mBEEF predicts that a neutral Y-on-Ta antisite defect in YTaO4 (space group Pmn21, no. 31) (24-atom cell) has a net spin moment of the cell of 2 μB and a largest spin moment on one atom of 0.620 μB.
MS0 predicts that CdAl4As4S (space group Cm, no. 8) has an onset of strong absorption (10 per μm) of 3.360 eV, a reflectance at 589 nm of 24.97 %, a refractive index at 589 nm of 2.998, an extinction coefficient at 589 nm of 0.002, a refractive index at 193 nm of 1.715 and an extinction coefficient at 193 nm of 2.532.
r²SCAN gives Co2Ni2IrAl5 (space group C2/m) an energy of formation of -0.67 eV per atom.
r²SCAN gives Au substituting for Hg in HgCr2Se4 (space group I41/amd) (1 in 4) a substitution energy of 0.75 eV.